First-principles data

## WOF3 in No. 19
r2SCAN+U results
r2SCAN+U BTE phonon MFP at 50% thermal conductivity accumulation at 300 K: 20.1 nm
four-phonon scattering fraction for heat-carrying modes at 300 K from the Boltzmann transport equation with r2SCAN+U: 12.7 %

## LaMoO4 in No. 15
r2SCAN+U results
r2SCAN+U BTE phonon MFP at 50% thermal conductivity accumulation at 300 K: 15.1 nm
four-phonon scattering fraction for heat-carrying modes at 300 K from the Boltzmann transport equation with r2SCAN+U: 8.4 %

## Na2NiSnO4 in P2/m
r2SCAN+U results
r2SCAN+U BTE phonon MFP at 50% thermal conductivity accumulation at 300 K: 25.1 nm
four-phonon scattering fraction for heat-carrying modes at 300 K from the Boltzmann transport equation with r2SCAN+U: 7.3 %

## MgNi4O8 in No. 166
r2SCAN+U results
r2SCAN+U BTE phonon MFP at 50% thermal conductivity accumulation at 300 K: 76.6 nm
four-phonon scattering fraction for heat-carrying modes at 300 K from the Boltzmann transport equation with r2SCAN+U: 2.8 %
relative increase in r²SCAN+U κph at T = 300 K with isotope scattering switched off: 4.0 %

## CaCo5O10 in C2/c, temperature: 300
r2SCAN+U results
r2SCAN+U BTE phonon MFP at 50% thermal conductivity accumulation at 300 K: 35.5 nm

## alpha1-Cr2P2O7 in No. 15
r2SCAN+U results
r2SCAN+U BTE phonon MFP at 50% thermal conductivity accumulation at 300 K: 6.9 nm
four-phonon scattering fraction for heat-carrying modes at 300 K from the Boltzmann transport equation with r2SCAN+U: 25.7 %

## MgNiO2 in Imma
r2SCAN+U results
r2SCAN+U BTE phonon MFP at 50% thermal conductivity accumulation at 300 K: 476.4 nm
four-phonon scattering fraction for heat-carrying modes at 300 K from the Boltzmann transport equation with r2SCAN+U: 4.3 %

## YMnFeO5 in No. 55
r2SCAN+U results
r2SCAN+U BTE phonon MFP at 50% thermal conductivity accumulation at 300 K: 67.7 nm
four-phonon scattering fraction for heat-carrying modes at 300 K from the Boltzmann transport equation with r2SCAN+U: 2.9 %

## KNaNi2O4 in P21/c
r2SCAN+U results
r2SCAN+U BTE phonon MFP at 50% thermal conductivity accumulation at 300 K: 17.5 nm
four-phonon scattering fraction for heat-carrying modes at 300 K from the Boltzmann transport equation with r2SCAN+U: 10.0 %